Computed values

Crystal; Space group; Theory; Workfunction [eV]
(112) FeRuGe3 surface; P-4c2; r²SCAN; 4.6